formula  symmetry  case  method  result
FrO₆TaU  #62  -  DFT-r2SCAN  bulk modulus K 83 GPa
CaAs  P-62m  wavelength: 633, thickness: 10  DFT-PBEsol  reflectivity at 633 nm 42 %; localised surface plasmon Q factor (−ε1/ε2) for 633 nm light 0.00; CIELAB L* 72; a* 1; color coordinate b* -2; metric chroma (C*) 2
HgIn2Se4  I-4  -  r2SCAN+rVV10  mh* along the heaviest direction 0.74 m_0; splitting between the top two valence bands at the VBM 0.00 eV; smallest splitting between the lowest and next conduction bands near the conduction band minimum 1.79 eV; closest approach in energy of the top valence band to the next lower band around the VBM 0.00 eV; energy of the lowest opposite-spin conduction state above the conduction band minimum 0.00 eV; magnitude of the exchange splitting of the valence band edge 0.00 eV
F₆LaNaSr  #143  -  DD-r2SCANH with spin-orbit coupling  calculated electronic band gap 12.60 eV
Cs₂Ni₃S₄  #194  -  DFT-HSE06  calculated electronic band gap 2.38 eV
K4HgSb2  R-3m  -  DFT-HSE06  formation enthalpy -0.52 eV/atom
CsAgO  Cmcm  -  DFT-HSE06  calculated electronic band gap 2.40 eV
HLiO₂Pb  #129  -  rev-vdW-DF2  mean atomic volume 12.2 Å³/atom